DFT results

VCrPt$_{6}$ [#123], Ag substituting for Pt (Ag$_{\mathrm{Pt}}$) (next to 8 Pt and 4 V), on 1 of 24 sublattice sites by r²SCAN → density of states N(E) averaged over approximately E$_{F}$ ± 0.4 eV 0.893 states/eV per atom, spin polarization ratio near the Fermi energy 52.50 %, total magnetic moment per cell 17.56 Bohr magnetons, largest on-site spin moment 3.359 Bohr magnetons
Heusler FeCo$_{2}$Ge by r²SCAN (remark: doubtful: the average over energy may be far from the value at the Fermi level itself, and can even change the other way) → density of states N(E) averaged over approximately E$_{F}$ ± 0.4 eV 0.270 states/eV per atom, spin polarization ratio near the Fermi energy 10.48 %
Hf$_{2}$Se$_{3}$Te [#156] by HSE06+D3(BJ) → density of states N(E) averaged over approximately E$_{F}$ ± 0.4 eV 0.104 states/eV per atom
beta-molybdenum digermanide, Cd substituting for Ge (Cd$_{\mathrm{Ge}}$), 10% Cd doping by OFR2 → density of states N(E) averaged over approximately E$_{F}$ ± 0.4 eV 0.399 states/eV per atom
In$_{3}$Sn$_{5}$ [#47], neutral Sn-on-In antisite (Sn$_{\mathrm{In}}$) (next to 2 In and 10 Sn), supercell of 32 atoms by GGA-PBEsol → density of states N(E) averaged over approximately E$_{F}$ ± 0.4 eV 0.513 states/eV per atom
Sr$_{2}$MgIr$_{4}$Sb$_{3}$ [#115] by HSE06 → density of states N(E) averaged over approximately E$_{F}$ ± 0.4 eV 0.399 states/eV per atom
Hf3Zr7Ga3Sb3 [P-62m], neutral Zr-on-Hf antisite, 32-atom cell by GGA-PBEsol → density of states N(E) averaged over approximately E$_{F}$ ± 0.4 eV 0.605 states/eV per atom
Sn$_{2}$GeSi [#187], neutral missing Sn atom (V$_{\mathrm{Sn}}$) (next to 3 Ge and 1 Sn), supercell of 32 atoms by HSE06 → density of states N(E) averaged over approximately E$_{F}$ ± 0.4 eV 0.126 states/eV per atom